Simulation summary

CH2CO/Rh(211)
functional: RPBE//rev-vdW-DF2
remark: the same calculation in rev-vdW-DF2 missed its lab check on binding energies
harmonic Gibbs free energy of adsorption at 10 Pa and 200 °C: 0.46 eV
harmonic Gibbs free energy of adsorption at 10 Pa and 300 °C: 0.74 eV
harmonic Gibbs free energy of adsorption at 10 Pa and 400 °C: 1.02 eV

Ir(211) with adsorbed cyclo-CH2CH2CH2CH2CH2CH2CHCH
functional: RPBE//rev-vdW-DF2
remark: the same calculation in rev-vdW-DF2 missed its lab check on binding energies
harmonic Gibbs free energy of adsorption at 10 Pa and 200 °C: 0.24 eV
harmonic Gibbs free energy of adsorption at 10 Pa and 300 °C: 0.52 eV
harmonic Gibbs free energy of adsorption at 10 Pa and 400 °C: 0.80 eV